DFT results

- FeCoPtNi (Pmmm), +0.8% uniaxial strain along [001]: PBEsol density of electronic states g(E) within roughly 0.2 eV on either side of the Fermi level 0.723 states/eV per atom, near-E$_{F}$ spin polarization -46.48 %, largest local magnetic moment (spin contribution) 2.886 μ_B, strain energy E$_{s}$ 0.470 meV/atom
- Al$_{2}$CoRh (P4/mmm), under uniaxial strain of +1.5% in the [100] direction, other dimensions fixed: PBEsol density of electronic states g(E) within roughly 0.2 eV on either side of the Fermi level 0.398 states/eV per atom, average Fermi velocity 3.645 10⁵ m/s
- Si$_{3}$Ge$_{2}$Sn (P3m1): PBE density of electronic states g(E) within roughly 0.2 eV on either side of the Fermi level 0.078 states/eV per atom
- W$_{3}$Ti (C2/m), under uniaxial strain of +2% in the [010] direction, other dimensions fixed: PBEsol density of electronic states g(E) within roughly 0.2 eV on either side of the Fermi level 0.703 states/eV per atom, strain energy E$_{s}$ 7.082 meV/atom, stress along the uniaxial loading direction (positive for tension) 7.371 GPa
- TaGaCGe (P3m1): r²SCAN+rVV10 density of electronic states g(E) within roughly 0.2 eV on either side of the Fermi level 0.348 states/eV per atom
- YFe2Si2 (I4/mmm), +1% biaxial strain in the (001) plane: LDA density of electronic states g(E) within roughly 0.2 eV on either side of the Fermi level 0.860 states/eV per atom
- BiCuTe$_{2}$ (P3m1): PBEsol density of electronic states g(E) within roughly 0.2 eV on either side of the Fermi level 0.406 states/eV per atom, average Fermi velocity 4.109 10⁵ m/s
- MoReS$_{4}$, two-dimensional (2D) nanosheet, uniaxial strain of -0.8% in the sheet plane, transverse to the shortest primitive vector: PBEsol density of electronic states g(E) within roughly 0.2 eV on either side of the Fermi level 0.503 states/eV per atom, strain energy E$_{s}$ 0.606 meV/atom, σ$_{2D}$ (uniaxial, tensile positive) -0.736 N/m
- MoGeSi (I4mm), +2% biaxial (001) strain at constant perpendicular cell length: PBE (remark: doubtful) density of electronic states g(E) within roughly 0.2 eV on either side of the Fermi level 0.133 states/eV per atom
- hcp Re, (0001) plane strained biaxially by +1.5%: PBEsol density of electronic states g(E) within roughly 0.2 eV on either side of the Fermi level 0.863 states/eV per atom, strain energy E$_{s}$ 14.86 meV/atom, mean in-plane stress σ$_{∥}$ (positive = tensile) 10.30 GPa
- Pt$_{2}$CoNi (Cmmm), +2% biaxial (010) strain at constant perpendicular cell length: vdW-DF-cx density of electronic states g(E) within roughly 0.2 eV on either side of the Fermi level 1.341 states/eV per atom, average Fermi velocity 2.831 10⁵ m/s, near-E$_{F}$ spin polarization -62.44 %, largest local magnetic moment (spin contribution) 1.865 μ_B
- CrFeB8 (P2/m), -2.4% biaxial strain in the (001) plane: PBEsol (remark: doubtful: the average over energy may be far from the value at the Fermi level itself, and can even change the other way) density of electronic states g(E) within roughly 0.2 eV on either side of the Fermi level 0.246 states/eV per atom
- Al$_{2}$NiRh (P4/mmm): WC density of electronic states g(E) within roughly 0.2 eV on either side of the Fermi level 0.544 states/eV per atom, average Fermi velocity 5.023 10⁵ m/s
- Ni$_{2}$HfSrSb$_{2}$ (R3m): PBE density of electronic states g(E) within roughly 0.2 eV on either side of the Fermi level 0.255 states/eV per atom
- Ti$_{3}$ZrSi$_{4}$ (Pm): PBE density of electronic states g(E) within roughly 0.2 eV on either side of the Fermi level 0.300 states/eV per atom
- NiAs$_{2}$ (Pnnm), in the unit cell of CuAs$_{2}$: PBE density of electronic states g(E) within roughly 0.2 eV on either side of the Fermi level 0.488 states/eV per atom
- CrCdS$_{2}$ (R3m), in the unit cell of CdCrSe$_{2}$: PBEsol density of electronic states g(E) within roughly 0.2 eV on either side of the Fermi level 0.629 states/eV per atom, average Fermi velocity 2.315 10⁵ m/s, near-E$_{F}$ spin polarization 100 %, largest local magnetic moment (spin contribution) 3.619 μ_B
- WPtS2Se2 (C2/m), at 3 GPa: rVV10 density of electronic states g(E) within roughly 0.2 eV on either side of the Fermi level 0.484 states/eV per atom
- SiC (P$\bar{6}$m2): SCAN density of electronic states g(E) within roughly 0.2 eV on either side of the Fermi level 0.264 states/eV per atom, average Fermi velocity 11.48 10⁵ m/s
- NiMnAs$_{2}$S$_{6}$ (C2), in the unit cell of MnNiP$_{2}$S$_{6}$: LDA density of electronic states g(E) within roughly 0.2 eV on either side of the Fermi level 0.483 states/eV per atom, near-E$_{F}$ spin polarization -65.66 %, largest local magnetic moment (spin contribution) 1.349 μ_B
- NiPtFe$_{2}$B$_{2}$ (Fmm2): PBE density of electronic states g(E) within roughly 0.2 eV on either side of the Fermi level 0.703 states/eV per atom, near-E$_{F}$ spin polarization -29.83 %, largest local magnetic moment (spin contribution) 2.150 μ_B
- RuNiGeSi (Pm): PBE (remark: doubtful) density of electronic states g(E) within roughly 0.2 eV on either side of the Fermi level 0.281 states/eV per atom
- RuN (P-62m): revPBE density of electronic states g(E) within roughly 0.2 eV on either side of the Fermi level 0.939 states/eV per atom
- Ni$_{3}$CoSi$_{4}$ (Pm), under uniaxial strain of +3% in the [010] direction, other dimensions fixed: PBE density of electronic states g(E) within roughly 0.2 eV on either side of the Fermi level 0.305 states/eV per atom, stress along the uniaxial loading direction (positive for tension) 5.310 GPa
- Ni$_{3}$Pd$_{2}$Fe$_{4}$Mn (P4mm): PBE density of electronic states g(E) within roughly 0.2 eV on either side of the Fermi level 0.778 states/eV per atom, near-E$_{F}$ spin polarization -54.52 %, largest local magnetic moment (spin contribution) 3.514 μ_B
- famatinite-type Cu$_{3}$AsSe$_{4}$, +0.75% uniaxial strain parallel to [001]: r2SCAN density of electronic states g(E) within roughly 0.2 eV on either side of the Fermi level 0.286 states/eV per atom
- InTe (Fm$\bar{3}$m), under 1 GPa pressure: PBEsol density of electronic states g(E) within roughly 0.2 eV on either side of the Fermi level 0.438 states/eV per atom
- NiAs-type TiS, (0001) plane strained biaxially by +2.25%: PBEsol density of electronic states g(E) within roughly 0.2 eV on either side of the Fermi level 0.694 states/eV per atom, average Fermi velocity 2.775 10⁵ m/s, strain energy E$_{s}$ 10.05 meV/atom, mean in-plane stress σ$_{∥}$ (positive = tensile) 4.982 GPa
- GeSb$_{2}$Se$_{4}$ (R$\bar{3}$m), (0001) plane strained biaxially by +0.75%: r2SCAN (remark: doubtful) density of electronic states g(E) within roughly 0.2 eV on either side of the Fermi level 0.323 states/eV per atom
- Al$_{3}$CuIr (P3m1), in the unit cell of NiCuAl$_{3}$: PBE density of electronic states g(E) within roughly 0.2 eV on either side of the Fermi level 0.191 states/eV per atom
- CrMo$_{2}$WN$_{4}$ (P3m1): PBE density of electronic states g(E) within roughly 0.2 eV on either side of the Fermi level 0.496 states/eV per atom
- Al3In2N3Sb2 (Cm): PBEsol density of electronic states g(E) within roughly 0.2 eV on either side of the Fermi level 0.257 states/eV per atom